Simulation summary

Compound  Case  Theory  Nearest-neighbor Li-C distance (charge state -2) [Å]  Li displacement from the ideal lattice site, charge state -2 [Å]  Nearest-neighbor Li-C distance (charge state -3) [Å]  Li displacement from the ideal lattice site, charge state -3 [Å]
4H-SiC  lithium on the silicon site (Li_Si), substitutional site 2a, coordination number 4 with C ligands, mean bond length at the site 1.88 Å  DD-RSH-CAM  2.00  0.11  2.04  0.01